Simulation summary

rVV10+SOC gives the (001) surface of NbVB in I4/mmm (slab thickness = 6.5 Å) a computed band gap of 0.00 eV. MACE-MPA-0 (machine-learned potential) gives Ge replacing Al in InAlTe$_3$ in R3m (1-in-7 replacement) (remark: doubtful: it includes the strain energy of another functional's geometry) a substitution energy of 0.53 eV. PET-OMat-S (machine-learned potential) gives Re replacing Mo in beta-molybdenum diboride (1-in-8 replacement) a substitution energy of 0.85 eV. DFT (r2SCAN) gives a neutral Te vacancy in Y8CTe3S3 in R-3m (30-atom cell) a N(E) within ~0.4 eV of E$_F$ of 0.458 states/eV per atom. DFT (r2SCAN) predicts that Cu substituting for Mn in Sc2MnS4 in C2/m (1 in 4) has a cell parameter a of 13.54 Å, a lattice constant b of 3.684 Å, a lattice constant c of 6.390 Å, a ⟨d⟩ from the doped site to its 6 NNs of 2.556 Å and a ΔV/V (per-atom volumes) of -1.299 %. r²SCAN+rVV10 predicts that a sheet of LaH2I in R-3m (1 layer) has an IP of 6.34 eV. PBEsol+DMFT predicts that TiBr2 in C2/m has a largest persistent d-electron local moment in the paramagnet of 0.271 μB and a largest instantaneous d-shell moment m$_{inst}$ of 1.614 μB. DFT (r2SCAN) predicts that Ca4AgCuN2 in Amm2 has a V/N of 19.6 A^3/atom.